At the HISS level, near-interfacial V_O defect containing 2 added H atoms, m-HfO<sub>2</sub>(001) on a-SiO<sub>2</sub> (6.2 Å into the amorphous SiO2 from interface 1) (remark: one site in one model; the passivant doesn't stay bonded at the defect; includes a wider rearrangement of the stack; an unsure charge correction; the same calculation in HSE06 missed its lab check) shows a defect level (+4/0) measured from the valence band edge of monoclinic HfO<sub>2</sub> of 3.71 eV.